Si: the Si(001) surface with 1 B, 1 Cl and 4 H added, structure 3e1a5e
functional: PBEsol
energy relative to the starting structure: 0.60 eV